HSE06 gives a pair made of an interstitial H atom and a substitutional F impurity at the O site in zircon-type HfSiO₄ (in its lowest form at each charge) (remark: the pair may not be bound; not checked against measurements) a transition level above valence band (+2/0) of 3.95 eV, a pressure coefficient of the transition level's height above the valence band (+2/0) of -4 meV/GPa and a pressure coefficient of the transition level's depth below the conduction band (+2/0) of 28 meV/GPa.

r2SCAN predicts that substitutional Al in cubic diamond (C) (net spin 1 μB at charge 0 and 0 μB at charge -1) (remark: this method missed its lab check) has a transition level above valence band (0/-1) of 0.58 eV and a transition level below conduction band (0/-1) of 3.78 eV.

dielectric-dependent range-separated hybrid r²SCAN predicts that Ni substitutional at the Te site of freestanding single-layer 2H-MoTe₂ (remark: such values missed their lab check) has a transition level above valence band (+1/0) of 0.23 eV, a transition level below conduction band (+1/0) of 1.67 eV, a transition level relative to the vacuum level (+1/0) of -5.17 eV, a transition level above valence band (0/-1) of 1.55 eV, a transition level below conduction band (0/-1) of 0.35 eV and a transition level relative to the vacuum level (0/-1) of -3.84 eV.

HISS predicts that a substitutional C impurity at the O site in monoclinic HfO₂ (space group P2₁/c, monoclinic) (on the O site with 3 Hf neighbours at a mean 2.08 Å, net spin 0 μB at charge +4 and 1 μB at charge +3, in a metastable form at charge +3) (remark: it has rearranged away from the named sites; this method missed its lab check) has a transition level above valence band (+4/+3) of 3.47 eV and a transition level below conduction band (+4/+3) of 3.10 eV.

DD-RSH-CAM gives a substitutional Ni impurity at the Y site in yttrium aluminum nitride (YAl₃N₄) (space group Cm, monoclinic) (an ordered alloy) (remark: less sure for a partly filled d or f shell; the carriers may be the host's own; a charge may not be stable; this method missed its lab check) a transition level above valence band (+4/+3) of 0.55 eV, a transition level below conduction band (+4/+3) of 3.72 eV, a transition level above valence band (+3/+1) of 0.70 eV and a transition level below conduction band (+3/+1) of 3.57 eV.

HSE06 gives a substitutional F impurity at the O site in hafnium zirconium oxide (HfZrO₄) (space group P2₁, monoclinic) (an ordered alloy, on the 2a site with 2 Zr + 1 Hf + 1 O neighbours at a mean 2.21 Å) (remark: a charge may not be stable; the carriers may be the host's own; the host's gap may be too narrow; this method missed its lab check) a transition level above valence band (0/-1) of 5.40 eV and a transition level below conduction band (0/-1) of 0.35 eV.

r²SCAN with HSE06 band edges predicts that an interstitial Mo atom in alpha-Ga₂O₃ (remark: a lower state may be missing; less sure for a partly filled d or f shell; an unsure finite-size correction; the host's gap may be too narrow; the guest may have taken a host atom's site) has a transition level above valence band (+3/+2) of 3.47 eV and a transition level below conduction band (+3/+2) of 1.17 eV.

PBEsol on r²SCAN geometries gives an extra Ga atom in amorphous SiO2 (mean over cells' lowest sites) (remark: not checked against measurements; a learned potential made the glass) a transition level above valence band (+3/+1) of 0.16 eV and a transition level above valence band (+1/0) of 4.51 eV.

HSE06 predicts that N_S in free-standing monolayer 2H-MoS₂ under 2% biaxial tensile strain (remark: such values missed their lab check) has a transition level above valence band (+1/0) of -0.05 eV, a transition level below conduction band (+1/0) of 1.80 eV, a transition level relative to the vacuum level (+1/0) of -6.33 eV, a transition level above valence band (0/-1) of 1.01 eV, a transition level below conduction band (0/-1) of 0.74 eV and a transition level relative to the vacuum level (0/-1) of -5.27 eV.

r²SCAN+rVV10 gives P replacing one Se atom in isolated 1L puckered GeSe (remark: such values missed their lab check) a transition level above valence band (0/-1) of 0.54 eV, a transition level below conduction band (0/-1) of 1.07 eV and a transition level relative to the vacuum level (0/-1) of -4.45 eV.

G0W0 from r²SCAN + r²SCAN relaxation energies gives a substitutional As impurity at the F site in rhombohedral AlF₃ (remark: the host's gap may be too narrow; not converged with the cell's size; not checked against measurements) a transition level above valence band (+1/0) of 7.33 eV, a transition level above valence band (0/-1) of 9.30 eV and a transition level above valence band (-1/-2) of 11.42 eV.

r2SCAN gives a pair made of an interstitial H atom and a substitutional C impurity at the Si site in β-Si₃N₄ (net spin 1 μB at charge -2 and 0 μB at charge -3, in a metastable form at charge -3) (remark: it has rearranged away from the named sites; one charge is never the lowest (negative U); this method missed its lab check) a transition level above valence band (-2/-3) of 3.73 eV and a transition level below conduction band (-2/-3) of 1.25 eV.

DD-r²SCAN gives a Ge interstitial in zinc-blende SiGe (space group F4̄3m, cubic) (an ordered alloy, net spin 1 μB at charge +1 and 0 μB at charge 0, in a metastable form at charge +1) (remark: one charge is never the lowest (negative U); the same atoms are lower as another defect) a transition level above valence band (+1/0) of 0.15 eV and a transition level below conduction band (+1/0) of 0.94 eV.

DD-r²SCAN predicts that a pair made of a missing Ga atom and a substitutional O impurity at the P site in gallium phosphide (GaP) (in its lowest form at each charge) (remark: not checked against measurements) has a transition level above valence band (-1/-2) of 0.88 eV, a pressure coefficient of the transition level's height above the valence band (-1/-2) of -11 meV/GPa and a pressure coefficient of the transition level's depth below the conduction band (-1/-2) of -7 meV/GPa.

G0W0 from r²SCAN + r²SCAN relaxation energies gives Ni on Al's site in ScAl7N8 (space group Cm) (an ordered alloy, on the 2a site with 4 N neighbours at a mean 1.91 Å) (remark: less sure for a partly filled d or f shell; a charge may not be stable; an unsure finite-size correction; the host's gap may be too narrow; not converged with the cell's size; not checked against measurements) a transition level above valence band (-2/-3) of 5.84 eV.

G0W0 from r²SCAN + r²SCAN relaxation energies predicts that a substitutional B impurity at the N site in anosovite-type Ta₃N₅ (on the 4c site with 4 Ta neighbours at a mean 2.14 Å) (remark: an unsure finite-size correction; not converged with the cell's size; not checked against measurements) has a transition level above valence band (+6/+5) of 1.12 eV.